Simulation summary

[RPBE] interstitial B at the Σ3 (112)[1-10] symmetric tilt grain boundary in L12 Al3Sc, solute coverage 0.61 atoms/nm² (remark: not checked against measurements): segregation energy from the same sort of site in bulk Al3Sc (negative if bound) (most stable site) = -1.00 eV